Formula, Symmetry, Case, Method, BTE-calculated mean phonon thermal conductivity κph at 200 K using the r²SCAN functional [W/m·K], "Worst-direction phonon thermal conductivity kph at 200 K (Boltzmann transport, r2SCAN) [W/m·K]", κL anisotropy (max/min) at 200 K from the r²SCAN phonon BTE, "Mean relative phonon linewidth at 200 K (BTE, r2SCAN) [%]", r2SCAN BTE coherent share of κ_lat at 200 K [%]
Ag7CuMg8Sb8, C2, temperature: 200, Boltzmann equation in r²SCAN+rVV10, 0.80, 0.74, 1.16, 3.56, 25.82